Computed values

tetragonal Co2PtAl3 (#123), (110) surface, t_film = 7.9 Å; r2SCAN meta-GGA; vacuum work function 5.02 eV